{"formula": "Sn8SiC", "sg": "Imm2", "xc": "PET-OMAD-S (machine-learned potential)", "ΔHf [eV/atom]": 0.36}
{"formula": "GeCSe4", "sg": "C2/m", "case": "on the lattice of SnCSe4", "xc": "PBEsol", "mean nearest-neighbour distance [Å]": 2.118, "average distance from the Ge site to its 7 nearest neighbors [Å]": 2.994}
{"formula": "GeSi3O8", "sg": "P3", "xc": "r2SCAN", "volume per atom [Å^3/atom]": 16.1}
{"formula": "Sc2Se2Te", "sg": "R3m", "case": "-1% biaxial strain in the (0001) plane", "xc": "GW (G₀W₀@PBEsol)", "calculated minimum direct band gap [eV]": 1.696}
{"formula": "VMoGe4", "sg": "Pmc21", "xc": "PET-OMat-S (machine-learned potential)", "Voigt–Reuss–Hill shear modulus [GPa]": 89.51, "Young's modulus (Voigt–Reuss–Hill average) [GPa]": 221.0, "ν_VRH": 0.234, "longitudinal wave velocity of the polycrystalline aggregate [km s⁻¹]": 5.804, "isotropic aggregate VS [km s⁻¹]": 3.418, "elastic-constant Debye temperature TD [K]": 449.4}
{"formula": "cubic ZnTe", "xc": "LDA+U", "Voigt–Reuss–Hill shear modulus [GPa]": 26.32, "Young's modulus (Voigt–Reuss–Hill average) [GPa]": 68.22, "elastic tensor component C11 [GPa]": 78.46, "elastic tensor component C12 [GPa]": 44.45, "elastic tensor component C44 [GPa]": 35.26, "measured": "shear modulus = 23.5 GPa, Young's modulus = 61.1 GPa, C11 = 71.3 GPa (cubic), C12 = 40.9 GPa (cubic), C44 = 31.3 GPa (B3, single crystal, 295 K)"}
{"formula": "NaLaZr2O6", "sg": "I-42m", "xc": "PBEsol", "orientationally averaged effective hole mass (harmonic average) [m_0]": 1.197}
{"formula": "PbZnTe2", "sg": "R-3m", "xc": "PBEsol", "volume per atom [Å^3/atom]": 27.6}
{"formula": "NaCu2", "sg": "Fd-3m", "case": "on the lattice of NaPt2", "xc": "r2SCAN", "ν_VRH": 0.203, "longitudinal wave velocity of the polycrystalline aggregate [km s⁻¹]": 3.632, "isotropic aggregate VS [km s⁻¹]": 2.218, "elastic-constant Debye temperature TD [K]": 280.2}
{"formula": "Li2GaAlO4", "sg": "C2/m", "case": "+1% biaxial strain in the (001) plane", "xc": "HSE06@PBE", "calculated minimum direct band gap [eV]": 6.413}
{"formula": "chalcopyrite MgSiN2", "sg": "I-42d", "case": "+0.5% uniaxial strain along [001]", "xc": "PBEsol", "CBM effective mass [m_0]": 0.42}
{"formula": "Fe2Ni2O", "sg": "Cmmm", "case": "+1.5% uniaxial strain along [001]", "xc": "PBE", "N(E) within ~0.2 eV of EF [states/eV per atom]": 0.712, "spin polarisation in the vicinity of the Fermi level [%]": -60.13, "maximum atom-resolved spin moment [Bohr magnetons]": 2.953}
{"formula": "Pb2ZrTiO6", "sg": "I4mm", "case": "+2% uniaxial strain along [100]", "xc": "PBE", "calculated minimum direct band gap [eV]": 2.603}
{"formula": "GeSiO4", "sg": "Cmmm", "xc": "PBE", "lowest zone-center optical phonon frequency (negative if imaginary) [1/cm]": 166.4}
{"formula": "Pb2TeS", "sg": "P4/mmm", "xc": "MS2", "remark": "doubtful: it includes the strain energy of another functional's geometry", "ΔHf [eV/atom]": -0.36}
{"formula": "HfSn3S8", "sg": "C2/m", "xc": "MACE-MPA-0+D3(BJ) (machine-learned potential)", "bulk modulus [GPa]": 45}